| Crystal | Symmetry | System | Method | Remark | Result |
|---|---|---|---|---|---|
| Sn2Pd4ScY | R-3m | - | PET-OMAD-S (machine-learned potential) | - | shear modulus (Hill average) 33.64 GPa; Young's modulus (Hill average) 92.00 GPa; elastic constant C11 186.9 GPa; elastic constant C12 96.00 GPa; elastic constant C13 86.03 GPa; elastic constant C33 144.3 GPa |
| RbKCuAs | Ama2 | - | DFT-LDA | doubtful | hole mass (harmonic mean over directions) 2.034 m_e |
| AlAu2Ca | Pnma | - | HSE06 hybrid DFT | - | computed band gap 0.0 eV |
| Co4TaYB4 | P4/mmm | neutral vacancy on the Ta sublattice (VTa), supercell size: 40 atoms, reference: pure elements | PET-OMat-S (machine-learned potential) | - | defect formation energy 3.5 eV |
| BaAu2Ga2 | I4/mmm | (100) surface, 9.1 Å film | DFT (PBEsol) | - | surface energy 0.9 J/m² |
| RuCoSrGe2(100) surface | I-4m2 | t_film = 4.1 Å | PBEsol+SOC | doubtful: it includes the strain energy of another functional's geometry | surface energy 1.5 J/m² |
| o-SiP2 | Pnma | - | HSE06+D3(BJ) | doubtful | hole mass (harmonic mean over directions) 0.702 m_e |
| InCuSc | P63/mmc | Hf atom occupying a Sc lattice site (HfSc), 1 in every 12 substituted | r2SCAN+SOC | doubtful: it includes the strain energy of another functional's geometry | substitution energy 0.7 eV |
| NiPt3Ca2Ge4 | P-4m2 | neutral vacancy on the Ge sublattice (VGe) (site 2 of 3), periodic cell with 30 atoms | DFT (PBEsol) | - | density of states within about 0.4 eV of the Fermi level 0.550 states/eV per atom |
| CdZn7S7Se | Pm | neutral S interstitial, 32-atom cell, from the pure elements | r2SCAN+D3(BJ)-ATM | - | defect formation energy 1.9 eV |
| HfZr4Zn | P4/mmm | (110) surface, 4.4 Å film | DFT (PBEsol) | - | density of states within about 0.2 eV of the Fermi level 1.257 states/eV per atom |
| NiCoFe2 | Cm | neutral Fe antisite on the Ni site (FeNi), periodic cell with 36 atoms | r2SCAN meta-GGA | doubtful: two programs disagree under PBEsol | net spin moment of the cell 74.75 μB |
| Ge6SSe4Te | P1 | neutral Se-on-Ge antisite (site 6 of 6), 24-atom cell | DFT-LDA | - | computed gap between filled and empty levels 0.000 eV |
| NbW | Cmmm | (010) surface, 9.1 Å film | HSE06 hybrid DFT | doubtful: it includes the strain energy of another functional's geometry | surface energy 2.9 J/m² |
| In3GaS4Te2 | Cm | N substituting for S (site 4 of 4), 1 in 12 | r2SCAN+SOC | doubtful: it includes the strain energy of another functional's geometry | substitution energy 3.1 eV |
| Al5Co4Ta(101) surface | P4/mmm | t_film = 11.1 Å | MACE-MPA-0 (machine-learned potential) | - | surface energy 2.6 J/m² |
| Nb2ZrMgO8 | P2 | neutral vacancy on the O sublattice (VO) (site 3 of 4), periodic cell with 48 atoms | vdW-DF-C09 | - | net spin moment of the cell 0.000 μB; largest spin moment on one atom 0.591 μB |
| Rh3IrHf4As4 | P-43m | - | r2SCAN meta-GGA | - | bulk modulus 170 GPa |
| GaRh6Sc5(001) surface | Immm | t_film = 20.0 Å | r2SCAN+SOC | doubtful: it includes the strain energy of another functional's geometry | surface energy 1.9 J/m² |
| SnTiMg2 | P4/mmm | In atom occupying a Mg lattice site (InMg), 1 in every 16 substituted | HSE12 | - | density of states within about 0.4 eV of the Fermi level 0.370 states/eV per atom |
| TiGeO4 | P21212 | Sb atom occupying a Ge lattice site (SbGe), 1 in every 8 substituted | mBEEF | doubtful: it includes the strain energy of another functional's geometry | substitution energy 1.6 eV |
| perovskite YLaO3(100) surface | - | t_film = 12.1 Å | HSE06 hybrid DFT | - | electron affinity 1.7 eV |
| Mn2ZrB2(100) surface | I4/mmm | t_film = 11.8 Å | HSE06 hybrid DFT | - | net moment 1.0 μB per atom |
| Al4Ca5 | C2/m | Si atom occupying an Al lattice site (SiAl) (next to 1 Al), 1 in every 16 substituted | DFT-LDA | - | substitution energy -0.8 eV |
| FeSi2 | P4/mmm | (001) surface, 20.4 Å film | DFT (PBEsol) | - | density of states within about 0.2 eV of the Fermi level 0.450 states/eV per atom |
| In2MnZr2S6 | C2/m | - | HISS | not the ground state; doubtful | mean electron mass 0.64 electron masses |
| PdZr2Se6(001) surface | C2/m | t_film = 10.1 Å | DFT (PBEsol) | - | work function 6.0 eV |
| In5Ni6Mg(100) surface | C2/m | t_film = 19.6 Å | DFT (PBEsol) | - | work function 4.6 eV |
| ZnSrC2N4 | P21/m | Al atom occupying a C lattice site (AlC) (site 1 of 2), 1 in every 8 substituted | HSE06 hybrid DFT | doubtful: a missing or small moment may come from starting with too little spin, or none | computed widest gap near the Fermi level 3.424 eV; computed gap between filled and empty levels 0.000 eV |
| Ag3CrS4 | I-42m | neutral vacancy on the Cr sublattice (VCr), periodic cell with 32 atoms | HISS | - | largest spin moment on one atom 2.180 μB |
| Mg4NiCu2 | R-3m | - | SevenNet-l3i5 (machine-learned potential) | - | lowest optical phonon at the zone centre (negative if imaginary) 81.56 cm⁻¹ |
| Hf2CBi | P63/mmc | - | DFT (PBEsol) | - | lowest optical phonon at the zone centre (negative if imaginary) 50.05 cm⁻¹ |